the reaction N2* → 2 N* on Rh(211) precovered with 9.4 NH per nm², 1.07 nm² cell by rev-vdW-DF2 (remark: this method missed its lab check on clean surfaces' barriers; the layer rearranges into a higher form than its reference, and a lower one may exist; the barrier may be too high, as the path starts above the reactants' lowest state) => activation energy of the reverse reaction from the separately adsorbed products 0.77 eV